Computed values

At the PET-MAD, by classical dynamics level, HfTiN2 (R-3m) (temperature: 1600) shows an average linear CTE (300–1600 K, MD with a universal MLIP) of 9.3 ppm/K.